CsRb3P2Br10 (space group Pmm2) (on the lattice of CsRb3P2Cl10) was studied in DFT-PBEsol, where its bulk elastic modulus equals 25 GPa.

Within DFT-PBEsol, Pd2BiTe3 (space group P-3m1) is found to have a bulk elastic modulus of 64 GPa.

Within MACE-MPA-0 (machine-learned potential), MnFePtNi (space group Imm2) is found to have a bulk elastic modulus of 177 GPa.

Within MACE-MPA-0 (machine-learned potential), Zr2InTe4 (space group P2/m) is found to have a bulk elastic modulus of 22 GPa.

Within rVV10, silver(II) hexafluoroantimonate (space group P-1) is found to have a bulk elastic modulus of 20 GPa.

Within PET-OMAD-S (machine-learned potential), Nb4MgC2As (space group P-6m2) is found to have a bulk elastic modulus of 136 GPa.

CNAS (Ca3Al3Si2NbO14) was studied in DFT-PBEsol, where its bulk elastic modulus equals 109 GPa.

MgScS2 (space group R-3m) was studied in HSE12s, where its bulk elastic modulus equals 94 GPa.